Q: What does r2SCAN meta-GGA give for monoclinic ordered Al0.625Ga0.375N (#8) (remark: doubtful: it includes the strain energy of another functional's geometry)?
A: The formation energy referenced to the P63mc phases of GaN and AlN is 3.612 meV per atom.